DFT results

sapphire (Al₂O₃), complex of hafnium on the aluminum site and calcium on the aluminum site, charge -1, spin 1/2, about C3 symmetry, nucleus: Al with 6 O at 1.81 to 2.01 Å, 2.9 Å from the atom with the most spin, mean of 3 alike by PBEsol on HSE06 geometries (remark: the isotropic part lacks core polarization) -> ²⁷Al Fermi contact coupling A_iso 19.6 MHz, axial part b of the aluminum-27 hyperfine interaction (A∥ = A_iso + 2b) 0.42 MHz
wurtzite AlN (P6₃mc, hexagonal), complex of a nitrogen-site vacancy and magnesium on the aluminum site, charge -1, spin 1/2, about Cs symmetry, nucleus: Al with 3 N at 1.90 Å, with the most spin by HSE06 (remark: the isotropic part lacks core polarization) -> ²⁷Al Fermi contact coupling A_iso 413 MHz, axial part b of the aluminum-27 hyperfine interaction (A∥ = A_iso + 2b) 26.7 MHz
hafnon (HfSiO₄), complex of nitrogen on the oxygen site and aluminum on the silicon site, charge +1, spin 1/2, about C1 symmetry, nucleus: Al with 3 O at 1.69 to 1.71 Å and 1 N at 1.94 Å, part of the defect, 1.94 Å from the atom with the most spin by DD-PBE0 on HSE06 geometries (remark: this charge is never the stable one; the isotropic part lacks core polarization) -> ²⁷Al Fermi contact coupling A_iso -20.2 MHz, axial part b of the aluminum-27 hyperfine interaction (A∥ = A_iso + 2b) 0.56 MHz
bixbyite In₂O₃, complex of nitrogen on the oxygen site and aluminum on the indium site, charge 0, spin 1/2, on the In site with 6 O at a mean 2.18 Å, about C1 symmetry, nucleus: Al with 5 O at 1.96 to 2.02 Å and 1 N at 2.01 Å, part of the defect, 2.01 Å from the atom with the most spin by r2SCAN on HSE06 geometries (remark: the isotropic part lacks core polarization) -> ²⁷Al Fermi contact coupling A_iso -26.9 MHz, axial part b of the aluminum-27 hyperfine interaction (A∥ = A_iso + 2b) 0.48 MHz